* otherwise clean GaAs(001)-β2(2×4) surface, reaction PH2* + H* → PH* + H2(g) (elimination from an adsorbed fragment; the group's H leaves with the other site's H) at a threefold atom at the trench's edge and the dimer atom that it bears (Ga-PH2 and As-H), surface supercell of 2.55 nm²: r2SCAN+rVV10 d(H–H) at the TS (bond formed) 0.82 Å, d(P–H) at the TS (bond cleaved) 1.99 Å, d(As–H) at the TS (bond cleaved) 2.33 Å, lower bound on the TS imaginary frequency 242 1/cm